Calculated properties

[a mean-field microkinetic model on r²SCAN+rVV10//rev-vdW-DF2 (worse than guessing on published processes)] thermal ALD of Mo on Mo(110) using MoO₂I₂ and NH₃, doses: 10 Pa for 2 s then 100 Pa for 10 s, with 5 s purges (remark: this model missed its lab check; saturation is unsure, as dense layers rebuild the surface; no growth of Mo, with solid MoN favoured; that may be false, as this functional puts deposition too far uphill): net growth per cycle of molybdenum at a deposition temperature of 100 °C = 0.00 atoms/nm², net growth per cycle of molybdenum at a deposition temperature of 200 °C = 0.00 atoms/nm², net growth per cycle of molybdenum at a deposition temperature of 300 °C = 0.00 atoms/nm², net growth per cycle of molybdenum at a deposition temperature of 400 °C = 0.00 atoms/nm²